BeHg3Te4 (P-43m)
functional: DFT-PBEsol
Voigt–Reuss–Hill shear modulus: 17.58 GPa
isotropic Young's modulus in the Voigt–Reuss–Hill (VRH) scheme: 46.74 GPa
elastic stiffness c11: 59.98 GPa
elastic stiffness c12: 38.48 GPa
elastic stiffness c44: 24.45 GPa
ν$_{H}$: 0.329

NiAl$_{2}$ (I4/mmm), point defect $\mathrm{Si_{Al}}$ (10-fold site), 1/20 substitution
functional: DFT (LDA)
remark: doubtful: it includes the strain energy of another functional's geometry
substitutional energy: -0.16 eV